| Crystal | Space group | Case | Method | Remark | Result | expt. |
|---|---|---|---|---|---|---|
| calcite-type AlBO$_3$ | - | - | DFT (PBEsol) | - | lowest optical phonon at the zone centre (negative if imaginary) 314.1 cm⁻¹; mean electronic relative permittivity 3.250; long-wavelength refractive index (mean over directions) 1.803; birefringence (extraordinary less ordinary index) -0.082 | - |
| Ge3Sn3N8 | P-6 | - | PET-OMat-S (machine-learned potential) | - | lowest optical phonon at the zone centre (negative if imaginary) -147.2 cm⁻¹ | - |
| BaVO$_2$S | P4/mmm | - | CHGNet 0.3.0 (machine-learned potential) | - | lowest optical phonon at the zone centre (negative if imaginary) -470.4 cm⁻¹ | - |
| InAlAsSb | P3m1 | - | SevenNet-0 (machine-learned potential) | - | lowest optical phonon at the zone centre (negative if imaginary) 55.91 cm⁻¹ | - |
| AgAuTe | Cmcm | -3% uniaxial strain along [001] | DFT (PBEsol) | - | lowest optical phonon at the zone centre (negative if imaginary) 19.99 cm⁻¹ | - |
| Cd4MgSe2Te3 | Imm2 | - | PET-OMAD-S (machine-learned potential) | - | lowest optical phonon at the zone centre (negative if imaginary) 28.05 cm⁻¹ | - |
| HfMoN$_2$ | P-3m1 | - | PET-OMat-S (machine-learned potential) | - | lowest optical phonon at the zone centre (negative if imaginary) 134.6 cm⁻¹ | - |
| SnCdSeTe | Pmm2 | - | DFT (PBEsol) | - | lowest optical phonon at the zone centre (negative if imaginary) 42.02 cm⁻¹ | - |
| 1T-SnSe2 | P-3m1 | - | r²SCAN+D3(BJ) | - | lowest optical phonon at the zone centre (negative if imaginary) 123.0 cm⁻¹ | - |
| hexagonal-diamond Ge | P63/mmc | +3.6% biaxial strain in the (10-10) plane | r2SCAN meta-GGA | - | lowest optical phonon at the zone centre (negative if imaginary) 62.29 cm⁻¹ | - |
| Cd$_2$ZnTe$_3$ | Imm2 | +1.5% uniaxial strain parallel to [001] | DFT (PBEsol) | - | lowest optical phonon at the zone centre (negative if imaginary) 36.11 cm⁻¹ | - |
| Ni3Sb | P63/mmc | - | PET-OMAD-S (machine-learned potential) | - | lowest optical phonon at the zone centre (negative if imaginary) 106.1 cm⁻¹ | - |
| TiNiSi | F-43m | - | PET-OMat-S (machine-learned potential) | - | lowest optical phonon at the zone centre (negative if imaginary) 292.7 cm⁻¹ | - |
| Fe6PtNi | P4/mmm | - | PET-OMat-S (machine-learned potential) | doubtful: it relaxed to a cell whose proportions differ from the given one's by over 8% | lowest optical phonon at the zone centre (negative if imaginary) 112.8 cm⁻¹ | - |
| ZnSO4 | I-4 | - | DFT (PBEsol) | - | lowest optical phonon at the zone centre (negative if imaginary) 99.99 cm⁻¹; mean electronic relative permittivity 2.411; long-wavelength refractive index (mean over directions) 1.553; birefringence (extraordinary less ordinary index) 0.019 | ZnSO4 (zincosite): refractive index 1.669 (at 589 nm, single value) |
| RuCoSi4 | P4/mmm | - | r2SCAN meta-GGA | - | lowest optical phonon at the zone centre (negative if imaginary) 147.2 cm⁻¹ | - |
| ordered InP$_{0.2}$As$_{0.8}$ | R3m | - | PET-MAD-S 1.6 (machine-learned potential) | - | lowest optical phonon at the zone centre (negative if imaginary) 30.97 cm⁻¹ | - |
| GeSSe | - | two-dimensional (2D) nanosheet | DFT (PBE) | - | lowest optical phonon at the zone centre (negative if imaginary) 127.1 cm⁻¹ | - |
| ordered AuCl$_{0.5}$I$_{0.5}$ | Amm2 | - | DFT-LDA | - | lowest optical phonon at the zone centre (negative if imaginary) 14.63 cm⁻¹ | - |
| WGe$_2$ | I4/mmm | at 4.5 GPa | PET-MAD-S 1.6 (machine-learned potential) | - | lowest optical phonon at the zone centre (negative if imaginary) 178.0 cm⁻¹ | - |
| MgGeN$_2$ | R-3m | - | DFT (PBE) | - | lowest optical phonon at the zone centre (negative if imaginary) 202.8 cm⁻¹; mean electronic relative permittivity 6.380; long-wavelength refractive index (mean over directions) 2.526; birefringence (extraordinary less ordinary index) -0.220 | - |
| alpha-CuInSe$_2$ | - | - | r²SCAN+D4 | - | lowest optical phonon at the zone centre (negative if imaginary) 56.52 cm⁻¹ | - |
| Hf2ZrNbO8 | Pmm2 | - | MACE-MPA-0 (machine-learned potential) | - | lowest optical phonon at the zone centre (negative if imaginary) -57.19 cm⁻¹ | - |
| Cs$_3$HBr$_2$ | P-6m2 | - | DFT-LDA | - | lowest optical phonon at the zone centre (negative if imaginary) 28.12 cm⁻¹ | - |